{"compound": "carbon adatom on the (111) surface of iridium", "method": "RPBE//rev-vdW-DF2", "remark": "the same calculation in rev-vdW-DF2 missed its lab check", "formation energy (reference species: CH4(g), H2(g)) [eV]": 1.74}
{"compound": "low quartz (SiO2)", "system": "S_O-C_Si associate, charge 0, C1 symmetry, local vibrational mode: the 3rd highest of 3, in a phonon gap", "method": "HSE06 at r²SCAN's lattice", "remark": "its lab check passed, but had no case like this; may lie within the host's longitudinal optical band", "ω_harm [cm-1]": 912}
{"compound": "water-induced Ga–P bond scission in aqueous GaCl2(H2O)-PH2 (a molecular model of GaP)", "system": "hydrolysis in pure H₂O, 3 explicit waters in addition to the reactants", "method": "ωB97M-V/SMD//B3LYP-D4", "remark": "this method missed its lab check; the change with temperature is unreliable; the metal has fewer neighbors than in many solids, so may react far more easily than its film; the metal may hold too few waters; ωB97M-V's barriers on metals are below measured ones", "ΔG‡ at 80 °C (maximum rise in G from the reactants or any prior minimum) [kJ/mol]": 68.8, "log10 of the pseudo-first-order Eyring rate constant per bond in s⁻¹ at 80 °C in pure water": 2.7, "ΔG‡ at 160 °C (maximum rise in G from the reactants or any prior minimum) [kJ/mol]": 82.9, "log10 of the pseudo-first-order Eyring rate constant per bond in s⁻¹ at 160 °C in pure water": 3.0}
{"compound": "Ru(cyclo[C(CHCH3)CHCHCHCHCH])(chd) adsorbed on Ru(0001)", "system": "chd: 1,3-cyclohexadiene", "method": "optB88-vdW//rev-vdW-DF2", "remark": "the same calculation in rev-vdW-DF2 missed its lab check", "ΔEf (vs. Ru(s), CH4(g), H2(g)) [eV]": 11.02}